Simulation summary

Q: What does r2SCAN give for low cristobalite (silica)?
A: The m$_h$* (harmonic average over directions) is 1.797 m_e.

Task: estimate the PW91 result for YScAlN$_3$ (P3m1, #156).
Answer: m$_h$* (harmonic average over directions) 0.426 m_e

Q: What does PBEsol give for ordered Cd$_{0.8}$Zn$_{0.2}$Se (I$\bar{4}$m2, #119) (under uniaxial strain of -0.8% in the [001] direction)?
A: The m$_h$* (harmonic average over directions) is 0.154 m_e, the strain energy is 0.173 meV per atom and the uniaxial stress σ (positive in tension) is -0.226 GPa.

Task: estimate the PBE+D4 result for Ga$_2$BP$_3$ (Imm2, #44).
Answer: m$_h$* (harmonic average over directions) 0.237 m_e

Q: What does revPBE give for InGaAlP$_3$ (Imm2, #44) ((001)-plane biaxial strain: +2%)?
A: The m$_h$* (harmonic average over directions) is 0.225 m_e, the strain energy is 5.950 meV per atom and the ⟨σ$_∥$⟩ (tension positive) is 2.077 GPa.

Q: What does PBEsol give for In3GaO6 (R3) (+2% biaxial strain in the (0001) plane) (remark: doubtful)?
A: The m$_h$* (harmonic average over directions) is 2.551 m_e and the strain energy is 9.633 meV per atom.

Task: estimate the PBE result for InGa$_2$AlP$_4$ (Pm, #6) (under uniaxial strain of -1% in the [001] direction).
Answer: m$_h$* (harmonic average over directions) 0.268 m_e, strain energy 0.848 meV per atom and uniaxial stress σ (positive in tension) -1.161 GPa

Q: What does r²SCAN+D3(BJ) give for TiF$_2$Cl$_2$ (Cmmm, #65) ((010)-plane biaxial strain: +1%) (remark: doubtful)?
A: The m$_h$* (harmonic average over directions) is 1.536 m_e.